DFT results

Within RPBE//rev-vdW-DF2, the CH3C(CH)CH3/Ru(10-11) adsorption system (remark: the same calculation in rev-vdW-DF2 missed its lab check) is found to have a formation energy with CH4(g) and H2(g) as reference states of 3.51 eV. Within optB88-vdW//r²SCAN+rVV10, an inhibitor layer of 1,3-dimethylimidazol-2-ylidene (bound by IMe + H* → C5H9N2*) on SiOCH, modeled as methylated amorphous SiO2 with 2.8 Si-CH3 and 1.4 OH per nm² (lateral cell area: 1.45 nm²) (remark: r2SCAN+rVV10 missed its lab check on layers' densities and losses; one more molecule would fit; one patch of a glass that a learned potential made; the slab may have a lower form; this layer may not form) is found to have a saturated surface coverage, with filling stopped when sites run out or the energy gain per further molecule is more than 0.7 eV below that of the first of 0.7 molecules per nm².